Compound; Space group; Functional; Surface energy [J/m²]
(001) S₄SnSr₃ surface; Pmmm, orthorhombic; r²SCAN+rVV10; 0.53